Within RPA+ on HSE06's orbitals, Cᵢ migration in wurtzite zinc oxide (q=+4) (remark: this method missed its lab check) is found to have a migration barrier in the (0 0 1) plane of 1.50 eV.